First-principles data

fcc Ag(110) surface, 7.2 Å thick film
functional: DFT (PBEsol)
electronic DOS g(EF): 0.264 states/eV per atom